CaRh3Ge2 (P6/mmm) / HSE / second-order elastic constant C$_{44}$: 89.38 GPa / ν (Hill average): 0.271 / longitudinal wave speed c$_L$ in a polycrystal: 5.716 km/s / aggregate shear-wave velocity V$_S$: 3.203 km/s / Debye temperature Θ$_D$ from the average sound velocity: 412.9 K
Ta3W2CN4 (P3m1) / PET-OMat-S (machine-learned potential) / second-order elastic constant C$_{44}$: 172.2 GPa / ν (Hill average): 0.254 / longitudinal wave speed c$_L$ in a polycrystal: 6.392 km/s / aggregate shear-wave velocity V$_S$: 3.670 km/s / Debye temperature Θ$_D$ from the average sound velocity: 549.0 K
rhombohedral Li2ReSe3 (No. 167) / MACE-MPA-0 (machine-learned potential) / second-order elastic constant C$_{44}$: 48.55 GPa / ν (Hill average): 0.244 / longitudinal wave speed c$_L$ in a polycrystal: 3.948 km/s / aggregate shear-wave velocity V$_S$: 2.297 km/s / Debye temperature Θ$_D$ from the average sound velocity: 291.9 K
Pd$_3$InSnBi (R3, no. 146) / PET-OMAD-S (machine-learned potential) / second-order elastic constant C$_{44}$: 37.16 GPa / ν (Hill average): 0.438